Calculated properties

MgSnIn4S8 (R3m), Tl substituting for In (4-fold site), 1 in 8
functional: HISS
density of states within about 0.4 eV of the Fermi level: 0.010 states/eV per atom

Ge$_6$MoTi$_2$ (C222), Hf atom occupying a Ti lattice site (Hf$_{Ti}$), 1 in 8
functional: GGA-PBEsol
density of states within about 0.4 eV of the Fermi level: 0.358 states/eV per atom

PtNb2Te6 (C2/m)
functional: mBEEF
density of states within about 0.4 eV of the Fermi level: 0.274 states/eV per atom

CaPt$_3$Si (I4mm)
functional: r²SCAN
density of states within about 0.4 eV of the Fermi level: 0.279 states/eV per atom

C$_4$HfSi$_2$W (P3m1)
functional: WC
density of states within about 0.4 eV of the Fermi level: 0.357 states/eV per atom

CeU3B3C5 (Pmm2)
functional: r²SCAN
density of states within about 0.4 eV of the Fermi level: 0.965 states/eV per atom

NiRuScSi$_2$ (I$\bar{4}$m2), neutral Ru vacancy (V$_{Ru}$), 25-atom cell
functional: HSE03
density of states within about 0.4 eV of the Fermi level: 0.359 states/eV per atom

Ti10Ge7 (P-31m), Mn substituting for Ti (site 2 of 3), 1 in 20
functional: HSE
density of states within about 0.4 eV of the Fermi level: 0.437 states/eV per atom
spin polarisation near the Fermi level: 2.34 %
net spin moment of the cell: 2.018 μB
largest spin moment on one atom: 3.973 μB

Ge$_2$SbSe$_3$ (P$\bar{1}$), Al atom occupying a Ge lattice site (Al$_{Ge}$) (3-fold site), 1 in 12
functional: rVV10
density of states within about 0.4 eV of the Fermi level: 0.242 states/eV per atom

L21 Co$_2$GeMn, Ir atom occupying a Mn lattice site (Ir$_{Mn}$), 25% Ir
functional: LDA
density of states within about 0.4 eV of the Fermi level: 0.736 states/eV per atom
spin polarisation near the Fermi level: -13.03 %
net spin moment of the cell: 18.2 μB
largest spin moment on one atom: 2.943 μB

titanium ditelluride (R$\bar{3}$m), neutral Te-on-Ti antisite defect (Te$_{Ti}$), 36-atom cell
functional: r2SCAN+D3(BJ)
density of states within about 0.4 eV of the Fermi level: 0.456 states/eV per atom

Al$_4$PtRh$_3$ (P4/mmm), neutral Pt vacancy (V$_{Pt}$), 32-atom cell
functional: HSE
density of states within about 0.4 eV of the Fermi level: 0.233 states/eV per atom

low-temperature triclinic iridium ditelluride, Sb atom occupying a Te lattice site (Sb$_{Te}$) (site 3 of 5), 1 in 30
functional: r²SCAN
density of states within about 0.4 eV of the Fermi level: 0.411 states/eV per atom

Pd$_2$YZn$_4$ (P4$_2$/mnm), neutral Zn vacancy (V$_{Zn}$), 28-atom cell
functional: SOGGA
density of states within about 0.4 eV of the Fermi level: 0.408 states/eV per atom

AsBi$_2$Zr$_6$ (P31m), In atom occupying a Bi lattice site (In$_{Bi}$), 1 in 6
functional: GGA-PBEsol
density of states within about 0.4 eV of the Fermi level: 0.743 states/eV per atom

Sc4HfN4 (I4/m), Zr substituting for Hf, 1 in 4
functional: GGA-PBEsol
density of states within about 0.4 eV of the Fermi level: 0.321 states/eV per atom